DFT results

With DFT (PBEsol), we obtain for Sr2Mg14Ga3 (R-3m) (wavelength: 350, thickness: 10) a b* of 0.00, a C* value in CIELAB colour space of 0.00, a solar-weighted absorptance of a planar surface of 21 %, a visible light transmittance of a film 10 nm thick of 22 %, a width of the energy window where the principal components of Re ε differ in sign of 0.00 eV and a variation of reflectance R with polarisation at 350 nm of 1 points.

Calculations on NiAs-type PtSb (P6_3/mmc) (wavelength: 1064, thickness: 10) with DFT (PBEsol) yield a b* of 9, a C* value in CIELAB colour space of 9, a solar-weighted absorptance of a planar surface of 29 %, a visible light transmittance of a film 10 nm thick of 25 %, a width of the energy window where the principal components of Re ε differ in sign of 0.00 eV and a variation of reflectance R with polarisation at 1064 nm of 9 points.

With DFT (PBE), we obtain for hexagonal LiBaAu (P-6m2) (wavelength: 530, thickness: 10) a b* of -5, a C* value in CIELAB colour space of 5, a solar-weighted absorptance of a planar surface of 31 %, a T_vis (10 nm film) of 50 % and a width of the energy window where the principal components of Re ε differ in sign of 0.00 eV.

With DFT (PBEsol), we obtain for layered LiTiO2 (wavelength: 633, thickness: 10) a b* of 54, a C* value in CIELAB colour space of 59, a solar-weighted absorptance of a planar surface of 52 %, a visible light transmittance of a film 10 nm thick of 96 %, a width of the energy window where the principal components of Re ε differ in sign of 1.60 eV and a variation of reflectance R with polarisation at 633 nm of 64 points.

Calculations on rhombohedral Ca2ZnAl3 (R-3m) (wavelength: 633, thickness: 10) with DFT (PBEsol) yield a b* of 1, a C* value in CIELAB colour space of 4, a solar-weighted absorptance of a planar surface of 31 %, a visible light transmittance of a film 10 nm thick of 25 %, a width of the energy window where the principal components of Re ε differ in sign of 0.00 eV and a variation of reflectance R with polarisation at 633 nm of 1 points.

With DFT (PBEsol), we obtain for orthorhombic KPt2 (Pmma) (wavelength: 633, thickness: 10) a b* of 4, a C* value in CIELAB colour space of 4, a solar-weighted absorptance of a planar surface of 39 %, a visible light transmittance of a film 10 nm thick of 53 %, a width of the energy window where the principal components of Re ε differ in sign of 3.23 eV and a variation of reflectance R with polarisation at 633 nm of 62 points.

With DFT (PBEsol), we obtain for tetragonal CaTl2Pb (I4/mmm) (wavelength: 532, thickness: 10) a b* of 3, a C* value in CIELAB colour space of 3, a solar-weighted absorptance of a planar surface of 24 %, a visible light transmittance of a film 10 nm thick of 21 %, a width of the energy window where the principal components of Re ε differ in sign of 0.00 eV and a variation of reflectance R with polarisation at 532 nm of 2 points.

Calculations on orthorhombic CsHg2 (Imma) (wavelength: 555, thickness: 10) with DFT (PBEsol) yield a b* of -8, a C* value in CIELAB colour space of 10, a solar-weighted absorptance of a planar surface of 58 %, a visible light transmittance of a film 10 nm thick of 43 %, a width of the energy window where the principal components of Re ε differ in sign of 0.00 eV and a variation of reflectance R with polarisation at 555 nm of 20 points.

Calculations on monoclinic Sr2Mg2Rh (P2_1/m) (wavelength: 633, thickness: 10) with DFT (PBEsol) yield a b* of 5, a C* value in CIELAB colour space of 5, a solar-weighted absorptance of a planar surface of 36 %, a visible light transmittance of a film 10 nm thick of 42 %, a width of the energy window where the principal components of Re ε differ in sign of 0.00 eV and a variation of reflectance R with polarisation at 633 nm of 20 points.

With DFT (r2SCAN), we obtain for Li5PtBi2 (P-4m2) (wavelength: 633, thickness: 10) a b* of -9, a C* value in CIELAB colour space of 9, a solar-weighted absorptance of a planar surface of 57 %, a visible light transmittance of a film 10 nm thick of 48 %, a width of the energy window where the principal components of Re ε differ in sign of 0.00 eV and a variation of reflectance R with polarisation at 633 nm of 5 points.

With DFT (r2SCAN), we obtain for rhombohedral ZrHSe (R-3m) (wavelength: 1064, thickness: 10) a b* of -8, a C* value in CIELAB colour space of 8, a solar-weighted absorptance of a planar surface of 62 %, a visible light transmittance of a film 10 nm thick of 42 %, a width of the energy window where the principal components of Re ε differ in sign of 0.00 eV and a variation of reflectance R with polarisation at 1064 nm of 5 points.

Calculations on Na2Pt2B (P4/mbm) (wavelength: 633, thickness: 10) with DFT (PBEsol) yield a b* of -16, a C* value in CIELAB colour space of 16, a solar-weighted absorptance of a planar surface of 59 %, a visible light transmittance of a film 10 nm thick of 54 %, a width of the energy window where the principal components of Re ε differ in sign of 0.38 eV and a variation of reflectance R with polarisation at 633 nm of 21 points.